[PBEsol with the coupling to phonons] orthorhombic Ba2BiSb2 (space group #71): electronic specific heat coefficient γ = 12.49 mJ/(mol K²)
[DFT-r2SCAN] orthorhombic RbSrI3 (space group #62): average volume per atom = 48 Å³ per atom
[DFT-HSE06] monoclinic SrGa2Sn4 (space group #6): calculated E_gap = 0.0 eV
[r2SCAN, from the optical spectrum] tetragonal LiSb2 (space group #123): intraband plasma frequency = 9.48 eV
[the Bethe-Salpeter equation (on r2SCAN's bands)] monoclinic BaPtH4 (space group #14): Eb^BSE (lowest singlet exciton) = 0.522 eV, E(first bright exciton) − E(S1) = 0.000 meV, total oscillator strength density of the lowest-lying bright exciton = 2.60 per nm³, lowest bright exciton oscillator strength for optimally polarised light = 7.8 per nm³, E(S1) − E(T1) = 519.8 meV
[DFT-r2SCAN] orthorhombic K3Au5Cd2 (space group #65): average volume per atom = 28 Å³ per atom
[DFT-r2SCAN] monoclinic RbNaSiO3 (space group #4): ion-clamped dielectric constant = 2.52, lowest zone-center optical phonon frequency = 60 cm-1, top of the phonon spectrum at Γ with the LO–TO correction applied = 1094 cm-1, average polar-mode frequency ⟨ω⟩ = 121 cm-1
[DFT-HSE06] NaNbO2 (space group R3m): calculated E_gap = 2.3 eV